At the LDA level, Pb$_2$FeNbO$_6$ (#123) (uniaxial strain ε = +1.6% along [001]) shows a density of states within about 0.2 eV of the Fermi level of 0.313 states/eV per atom, a spin polarisation near the Fermi level of -45.69 % and a largest spin moment on one atom of 3.008 μB. In experiments on unstrained PbFe0.5Nb0.5O3 (alloy, rhombohedral perovskite, R3), the ordered moment is 0.8 μB (polycrystal, for Fe, 77 K, neutron diffraction).

At the PBE level, ordered Zr$_{0.2}$Ti$_{0.8}$N (#166) ((10$\bar{1}$0) in-plane biaxial strain of +1.6%) shows a density of states within about 0.2 eV of the Fermi level of 0.439 states/eV per atom, an energy relative to the unstrained cell of 8.266 meV/atom and a mean in-plane stress, positive in tension of 8.171 GPa.

According to optB86b-vdW, InBP$_2$ (#115) has a density of states within about 0.2 eV of the Fermi level of 0.054 states/eV per atom.

At the PBEsol level, TaMo$_4$CN$_4$ (#187) shows a density of states within about 0.2 eV of the Fermi level of 0.414 states/eV per atom.

According to LDA, LaMnSi$_2$ (#63) ((100) in-plane biaxial strain of -1%) has a density of states within about 0.2 eV of the Fermi level of 0.559 states/eV per atom, a spin polarisation near the Fermi level of -22.19 % and a largest spin moment on one atom of 1.594 μB. As measured, unstrained LaMnSi2 (TbFeSi2 type, Cmcm) has an ordered moment of 2.07 μB (for Mn, neutron diffraction).

According to WC, NiAs-type CrSb has a density of states within about 0.2 eV of the Fermi level of 0.565 states/eV per atom, a mean Fermi velocity of 4.618 10⁵ m/s, a spin polarisation near the Fermi level of 24.40 % and a largest spin moment on one atom of 2.630 μB. As measured, it has an ordered moment of 2.8 μB (NiAs type, for Cr, neutron diffraction).

According to revPBE, Bi$_2$MnFeO$_6$ (#146) has a density of states within about 0.2 eV of the Fermi level of 0.485 states/eV per atom, a spin polarisation near the Fermi level of -70.68 % and a largest spin moment on one atom of 3.588 μB.

At the PBEsol level, Ge$_2$Pb$_5$C (#6) shows a density of states within about 0.2 eV of the Fermi level of 0.411 states/eV per atom.

According to vdW-DF, ordered Ta$_{0.5}$Nb$_{0.5}$As$_{0.5}$P$_{0.5}$ (#44) (remark: doubtful: the average over energy may be far from the value at the Fermi level itself, and can even change the other way) has a density of states within about 0.2 eV of the Fermi level of 0.165 states/eV per atom.

At the revPBE level, Ag$_2$Cu$_3$AuSn$_2$ (#6) ((001) in-plane biaxial strain of -0.5%) shows a density of states within about 0.2 eV of the Fermi level of 0.263 states/eV per atom.

According to WC, Ge$_2$Ga$_2$Te$_5$ (#164) has a density of states within about 0.2 eV of the Fermi level of 0.373 states/eV per atom.

At the RPBE level, Cd$_2$BiPTe$_6$ (#157) shows a density of states within about 0.2 eV of the Fermi level of 0.532 states/eV per atom.

At the RPBE level, MnFePt$_2$Ni$_4$ (#12) (uniaxial strain ε = +1.5% along [001]) shows a density of states within about 0.2 eV of the Fermi level of 0.714 states/eV per atom, a spin polarisation near the Fermi level of -44.19 % and a largest spin moment on one atom of 3.488 μB.

According to r2SCAN, NbSSe (R3m) (+1.6% biaxial strain in the (0001) plane, other dimensions held) has a density of states within about 0.2 eV of the Fermi level of 0.911 states/eV per atom and a mean Fermi velocity of 2.220 10⁵ m/s.

At the r2SCAN level, CdMg$_2$Bi$_2$ (#164) shows a density of states within about 0.2 eV of the Fermi level of 0.181 states/eV per atom.

At the PBEsol level, CrTiNbN$_3$ (#156) ((0001) in-plane biaxial strain of -3%) shows a density of states within about 0.2 eV of the Fermi level of 0.464 states/eV per atom, a spin polarisation near the Fermi level of 9.00 %, a largest spin moment on one atom of 2.194 μB, an energy relative to the unstrained cell of 28.38 meV/atom and a mean in-plane stress, positive in tension of -15.88 GPa.

According to PBE+D3(BJ), Na$_4$HgTl$_3$ (#115) (remark: doubtful) has a density of states within about 0.2 eV of the Fermi level of 0.268 states/eV per atom.

According to WC, CoNiAu$_2$Sn$_4$ (#12) has a density of states within about 0.2 eV of the Fermi level of 0.544 states/eV per atom, a shear modulus (Hill average) of 42.89 GPa, a Young's modulus (Hill average) of 115.0 GPa, a Poisson's ratio (Hill average) of 0.341, a longitudinal speed of sound in a polycrystal of 4.098 km/s and a transverse speed of sound in a polycrystal of 2.014 km/s.

According to PBEsol, BaCaVO$_4$ (#107) ((100) in-plane biaxial strain of -1.5%) (remark: doubtful: the k-mesh, or the interpolation on it, may be too coarse) has a density of states within about 0.2 eV of the Fermi level of 0.363 states/eV per atom.

According to PW91, HfNi$_2$Si$_2$ (#139) (uniaxial strain ε = -2% along [001]) has a density of states within about 0.2 eV of the Fermi level of 0.484 states/eV per atom.

According to LDA, PbSiGe$_2$ (#156) (cell parameters taken from SnSiGe$_2$) has a density of states within about 0.2 eV of the Fermi level of 0.086 states/eV per atom.

At the RPBE level, gamma-MoC (#187) (external pressure of 12 GPa) shows a density of states within about 0.2 eV of the Fermi level of 0.212 states/eV per atom and a mean Fermi velocity of 5.648 10⁵ m/s.

At the SCAN level, Mo3Fe3AlGe (Pm) (+2.4% biaxial strain in the (010) plane, other dimensions held) shows a density of states within about 0.2 eV of the Fermi level of 0.531 states/eV per atom, a spin polarisation near the Fermi level of -9.84 % and a largest spin moment on one atom of 2.661 μB.

At the PBE level, KGeBiBr2 (P-6m2) (at 1.5 GPa) shows a density of states within about 0.2 eV of the Fermi level of 1.052 states/eV per atom.

According to LAK, ZrSi$_3$C$_2$Ge$_2$ (#6) has a density of states within about 0.2 eV of the Fermi level of 0.062 states/eV per atom.

According to LAK, V$_6$GeGa (#200) has a density of states within about 0.2 eV of the Fermi level of 1.122 states/eV per atom, a spin polarisation near the Fermi level of -42.98 % and a largest spin moment on one atom of 0.341 μB.

According to PBE, NiCo$_2$Si$_3$ (#123) (cell parameters taken from RuCo$_2$Si$_3$) has a density of states within about 0.2 eV of the Fermi level of 0.667 states/eV per atom.

At the r2SCAN level, V3MoO6 (R3) (+1.6% biaxial strain in the (0001) plane) (remark: doubtful) shows a density of states within about 0.2 eV of the Fermi level of 0.455 states/eV per atom, a spin polarisation near the Fermi level of 96.56 %, a largest spin moment on one atom of 1.980 μB, an energy relative to the unstrained cell of 3.084 meV/atom and a mean in-plane stress, positive in tension of 3.541 GPa.

At the RPBE level, Li$_2$TiTa (#25) (cell parameters taken from Li$_2$ScTa) shows a density of states within about 0.2 eV of the Fermi level of 0.729 states/eV per atom and a mean Fermi velocity of 3.453 10⁵ m/s.

At the r2SCAN+rVV10 level, Ba$_2$RuTaO$_6$ (#225) shows a density of states within about 0.2 eV of the Fermi level of 0.340 states/eV per atom, a spin polarisation near the Fermi level of -99.87 % and a largest spin moment on one atom of 0.768 μB.

At the r2SCAN level, MoP (#187) shows a density of states within about 0.2 eV of the Fermi level of 0.380 states/eV per atom and a mean Fermi velocity of 6.287 10⁵ m/s.

At the WC level, MnFeNi$_6$ (#123) shows a density of states within about 0.2 eV of the Fermi level of 0.743 states/eV per atom, a spin polarisation near the Fermi level of -38.08 % and a largest spin moment on one atom of 3.252 μB.